Simulation summary

unimolecular decomposition of HCOF(g) to CHF(g) and O(g)
functional: r2SCAN-D4//ωB97X-D3(BJ)
remark: not checked against measurements
bond dissociation energy at 0 K: 8.11 eV

Rh (Fm3̄m), (110) cleavage, cut between atomic planes 1.34 Å apart
functional: r2SCAN+rVV10 on r2SCAN geometries
remark: not checked against measurements; r2SCAN probably overstates the clean faces' magnetism
relaxed work of separation (both faces together, in the 1×1 cell): 6.06 J/m²
rigid work of separation (both faces together, unrelaxed): 6.28 J/m²
peak traction (in rigid separation, estimated at r2SCAN's peak opening): 36.2 GPa

NH₂/NH-terminated a-Si₃N₄ after NH₂ → F exchange at 2.6 sites/nm² (rearranged structure), 1.16 nm² cell
functional: r2SCAN+rVV10
remark: from a provisional projection; one patch of a glass that a learned potential made
mean ICOHP of the intact back bonds to N before the modification (surface Si bonded to 1 F of the added atoms): -7.84 eV
mean ICOHP of the intact back bonds to N after the modification (surface Si bonded to 1 F of the added atoms): -8.11 eV

H-Si(110) surface with each top Si atom singly terminated, etch step (*Si)(*SiH)2SiH + HCl(g) → (*Si)(*SiH)SiHCl + *SiH2 (HCl breaking the Si-Si chain bond), 1.25 nm² cell
functional: transition-state theory on RPBE//r2SCAN+rVV10
remark: r2SCAN+rVV10 missed its lab check on barriers
log10 of the rate of crossing the barrier in s⁻¹ (from the gas at 1 Torr, per free site, 25 °C): -29.4
log10 of the rate of crossing the barrier in s⁻¹ (from the gas at 1 Torr, per free site, 250 °C): -15.3
log10 of the rate of crossing the barrier in s⁻¹ (from the gas at 1 Torr, per free site, 600 °C): -7.7

surface reaction CH₃CCH_ads → CH₂CCH_ads + H_ads on single-crystal W(110)
functional: rev-vdW-DF2
remark: not checked against measurements
reaction energy (each species adsorbed separately): 0.09 eV

first transition state in the aqueous cleavage of the Si-N bond of Si(OPO(OH)2)(OH)2-NHSiH3 (a cluster model of nitride in phosphoric acid) by OH⁻, 3 further explicit waters, etchant at 1 mol/L, associative path; at this point: Si-O forms and H transfer
functional: ωB97M-V/SMD//B3LYP-D4
Si-N Wiberg bond order (bond to the leaving group): 0.51
intrinsic atomic orbital charge on the central Si: 1.88 e
intrinsic atomic orbital charge on the leaving N: -0.95 e
Si-O Wiberg bond order (forming bond): 0.20

amorphous HfO₂ after Br-for-OH substitution at 6.7 nm⁻², from an initial OH coverage of 6.7 nm⁻², 1.20 nm² cell
functional: r2SCAN+rVV10
remark: a rebuilt layer, which a real surface needn't reach; one patch of a glass that a learned potential made
highest occupied level of the slab (relative to vacuum): -7.54 eV
lowest unoccupied level of the slab (relative to vacuum): -3.65 eV

boron-doped wurtzite Al₀.₆₇Sc₀.₃₃N (2.08% of cation sites), stress-free, one quasi-random Al31Sc16BN48 cell
functional: r2SCAN+rVV10
effective coordination number of N: 3.6
mean bond length of N: 1.916 Å

an isolated pair of neutral Li and Tc atoms, lowest electronic state found, classical scattering by the repulsive part of the potential, Li striking Tc at rest, by laboratory energy
functional: scalar-relativistic r2SCAN
remark: not checked against measurements
nuclear stopping cross section (at 107 eV): 25.5 eV Å²
nuclear stopping cross section (at 321 eV): 40.3 eV Å²
nuclear stopping cross section (at 1071 eV): 58.6 eV Å²
nuclear stopping cross section (at 3213 eV): 67.4 eV Å²

Si₂₈B₂₄N₅₄C₈H₁₀ model of amorphous SiBCN with 8 at.% hydrogen, reaction B-C + H2O → B-OH + H-C of one molecule with one B-C bond, at one 1.6 Å bond picked as typical, with the attacked B bonded to 2 N and 1 C, and the leaving C to 4 B at angles of 108°, 118° and 119° to the bond
functional: r2SCAN on r2SCAN+rVV10 geometries
remark: the same calculation in r2SCAN+rVV10 missed its lab check on reaction energies; the glass is a bond-switching model; this glass's gap and easiest reactions may be those of defects
reaction energy (from the free gas and the empty glass, negative if favourable): 0.56 eV

amorphous Al₂O₃ surface with an OH density of 7.2 nm⁻², pentanenitrile adsorbed, 1.11 nm² cell
functional: rev-vdW-DF2//r2SCAN+rVV10
remark: not checked against measurements; one patch of a glass that a learned potential made; the slab has a lower form
molecular adsorption energy (negative if bound): -1.07 eV

amorphous InGaZnO4, O atom (bonded to 1 In, 1 Ga and 1 Zn; to 1 In, 2 Ga and 1 Zn without the defect; 2.34 Å from the defect) at an O vacancy (charge +2; the missing O was bonded to 1 In, 1 Ga and 1 Zn; nearest metals In at 2.2 Å, Ga at 2.4 Å, Zn at 2.7 Å, Zn at 2.8 Å and In at 3.2 Å)
functional: DFT (r2SCAN)
remark: not checked against measurements; a learned potential made the glass; without the cell's charged background, about 0.2 eV higher per unit of positive charge; with the core hole its sign may differ
initial-state O 1s binding-energy shift (relative to its element's mean in the defect-free film): 0.17 eV
initial-state O 1s binding-energy shift (relative to the same atom without the defect): 0.29 eV

polar orthorhombic (Pca21) HfO2 with Zr on 50% of the cation sites, with the dopants filling adjacent cation planes in turn, normal to the polar phase's c axis, stress-free, Hf16Zr16O64 cell, uniform polarization reversal with oxygen crossing the cation planes, through Pbcm
functional: DFT (LDA)
remark: the same calculation in r2SCAN+rVV10 missed its lab check; real films switch at far lower fields
intrinsic coercive field from the path's steepest slope (forward): 16.2 MV/cm
intrinsic coercive field from the path's steepest slope (backward): 16.2 MV/cm

gas-phase reaction Zn(N(CH3)2)(C2H5) → ZnH(C2H5) + CH3NCH2
functional: r2SCAN-D4//PBE0-D3(BJ)
remark: the same calculation in ωB97M-V missed its lab check on main-group barriers
activation enthalpy at 298 K (one step): 156.2 kJ/mol

gaseous GeH2Et2⁺, doublet, cation of: diethylgermane
functional: ωB97X-D3(BJ)
zero-point energy: 3.933 eV

gaseous CFClBrI, name: bromochlorofluoroiodomethane
functional: binary-encounter-Bethe (BEB) theory on Hartree-Fock orbitals with an ωB97M-V threshold
remark: not checked against measurements
total electron-impact ionization cross section at 70 eV: 13.8 Å²
total electron-impact ionization cross section at 100 eV: 13.2 Å²
total electron-impact ionization cross section at 200 eV: 10.3 Å²
total electron-impact ionization cross section at 500 eV: 5.96 Å²
total electron-impact ionization cross section at 1000 eV: 3.59 Å²

polar orthorhombic (Pca21) Hf0.5Zr0.5O2 with Cd on 3.12% of the cation sites and compensating vacancies on 1.56% of the O sites, stress-free, one quasi-random Zr16Hf15CdO63 cell, single domain, axis 1 the long one and 3 along the polarization as counted from fluorite
functional: DFT (r2SCAN)
remark: not checked against measurements
piezoelectric constant d33: -1.3 pm/V
piezoelectric constant d31: -3.1 pm/V
piezoelectric constant d32: -2.6 pm/V
piezoelectric constant d15: -2.9 pm/V
piezoelectric constant d24: 7.6 pm/V
piezoelectric constant d33,f of a clamped film (along c): -3.07 pm/V

bare Ru(0001) surface, reaction Ru(cymene)(chd) → C16H21Ru* + H* (by C-H scission; Ru(cymene)(chd) = (1,3-cyclohexadiene)(p-cymene)ruthenium) at a full inhibitor layer of aniline (bound by aniline → C6H6N* + ½ H2; 1.9 per nm²), 1.57 nm² cell, gas at 10 Pa
functional: transition-state theory on rev-vdW-DF2//r2SCAN+rVV10
remark: not checked against measurements; with estimated vibrations
Arrhenius activation energy of the reaction from the adsorbed state (250 °C): 0.65 eV
log10 of the rate constant of the reaction from the adsorbed state in s⁻¹ (250 °C): 6.0
log10 of the reverse rate constant in s⁻¹ (250 °C): 9.0
log10 of the reaction probability per collision (250 °C): -4.5

gas-phase reaction Co(dmp)3 → Co(dmp)2 + dmp, dmp: 3-dimethylaminopropyl
functional: a collision-limit estimate on PBE0-D3(BJ)
remark: not checked against measurements; a ground state's spin is unsure; at the collision or kT/h limit
log10 of an upper bound on the high-pressure rate constant in s⁻¹ (400 °C): 13.1

Al(111) with 0.9 Cl per nm² on its terrace, etch step *AlCl + *Cl → AlCl2(g) (the Al is an adatom, and takes Cl from the terrace), 1.10 nm² cell
functional: transition-state theory on r2SCAN+rVV10
remark: not checked against measurements; the products lie above the transition state; the saddle may be that of another motion
log10 of the rate constant of crossing the barrier in s⁻¹ (25 °C): 11.7
log10 of the rate constant of crossing the barrier in s⁻¹ (250 °C): 12.0
log10 of the rate constant of crossing the barrier in s⁻¹ (600 °C): 12.2

Ar–Ca pair (neutral atoms, isolated), lowest electronic state found, the interaction energy over the bare nuclei's repulsion
functional: scalar-relativistic r2SCAN
remark: not checked against measurements
screening function (0.5 Å apart): 0.0805
screening function (0.6 Å apart): 0.0591
screening function (0.7 Å apart): 0.0450
screening function (0.8 Å apart): 0.0331
screening function (0.9 Å apart): 0.0239
screening function (1 Å apart): 0.0178

SiC (F-43m), recoiling C atom, bonded to 4 Si, 184-atom cell at 0 K, kicked along [0.17 -1 0.01], 48° from pointing at a bonded neighbour, on a line that passes 0.7 Å from the C atom 4.3 Å ahead
functional: r2SCAN molecular dynamics
remark: not checked against measurements; from the kinematics of one head-on collision with a free atom
minimum H ion energy to give the threshold recoil (for any lasting damage): 68.9 eV
minimum He ion energy to give the threshold recoil (for any lasting damage): 26.3 eV
minimum B ion energy to give the threshold recoil (for any lasting damage): 19.8 eV
minimum F ion energy to give the threshold recoil (for any lasting damage): 20.8 eV
minimum Ar ion energy to give the threshold recoil (for any lasting damage): 27.7 eV
minimum As ion energy to give the threshold recoil (for any lasting damage): 41.4 eV

gas-phase dissociation HfF(NMe2)2 → HfF(NMe2) + NMe2
functional: ωB97M-V//ωB97X-D3(BJ)
remark: not checked against measurements
bond dissociation energy at 0 K: 3.72 eV

cubic In₂O₃, arsenic replacing indium (As_In), S6-symmetric In site, charge +2, no free-carrier scattering
functional: PBEsol (partly with r2SCAN force constants) + T-matrix and Boltzmann transport
remark: the same calculation in r2SCAN missed its lab check on dopants that give free carriers; the defect's scattering is probably a little low
lattice thermal conductivity at 300 K (1e17 defects/cm³): 12.8 W/(m K)
lattice thermal conductivity at 300 K (1e18 defects/cm³): 12.8 W/(m K)
lattice thermal conductivity at 300 K (1e19 defects/cm³): 12.7 W/(m K)
lattice thermal conductivity at 300 K (1e20 defects/cm³): 11.8 W/(m K)
lattice thermal conductivity at 300 K (1e21 defects/cm³): 8.51 W/(m K)